As measured, ZrO2 (P42/nmc) has an electronic permittivity of 4.9 (tetragonal, average over directions). r²SCAN with independent particles and HSE06's gap gives ZrO2 (P42/nmc) (on the r2SCAN structure) an electronic dielectric constant of 4.66.